formula & space group & method & computed direct gap E$_{g}$^dir [eV] \\
\hline
Fr$_{3}$SnBr$_{5}$ & P4/mmm, No. 123 & HSE06 & 1.36 \\
Na$_{2}$LaZn$_{2}$P$_{3}$ & I4/mmm, No. 139 & HSE06 & 0.48 \\